Calculated properties

| formula | space group | system | method | remark | minimum C-C bond length in the core [Å] | d_max(C–C) at the core [Å] |
|---|---|---|---|---|---|---|
| C | Fd-3m | Frank partial of interstitial type, Burgers vector 1/3⟨111⟩, line along ⟨110⟩, fault plane (111), core structure: 5/7 ring, with every atom fourfold, dipole array with cores 13 Å apart | r2SCAN | not checked against measurements | 1.44 | 1.80 |